AlLiRh₂ in Fm3̄m, #225; optB86b-vdW; density of states within about 0.2 eV of the Fermi level 0.685 states/eV per atom; mean Fermi velocity 5.537 10⁵ m/s
chalcopyrite zinc germanium nitride; PBEsol; bulk modulus 183 GPa
Ag₂CoInPd in P3m1, #156, ε_biax = +2.4% in the (0001) plane, all other strains zero; PBEsol (remark: without LO-TO splitting); highest zone-center phonon frequency 185 cm-1
BiGaO₃ in Cm, #8, (001)-plane biaxial strain: -1%; revM06; computed band gap 5.12 eV